First-principles data

[r2SCAN+rVV10] Ag2SnTe2Se (Cmc21): conduction-band density of states effective mass = 0.06 m_0, valence-band DOS effective mass = 2.05 m_0, minimum CB to CB+1 separation ΔE_min around the CBM = 0.71 eV, electron effective mass in the lightest direction = 0.05 m_0, effective electron mass m_n* in the direction of largest mass = 0.11 m_0, magnitude of the exchange splitting of the conduction band edge = 0.00 eV
[r2SCAN+rVV10] BeTe (F-43m): conduction-band density of states effective mass = 1.02 m_0, valence-band DOS effective mass = 1.39 m_0, minimum CB to CB+1 separation ΔE_min around the CBM = 0.66 eV, electron effective mass in the lightest direction = 0.37 m_0, effective electron mass m_n* in the direction of largest mass = 0.37 m_0, magnitude of the exchange splitting of the conduction band edge = 0.00 eV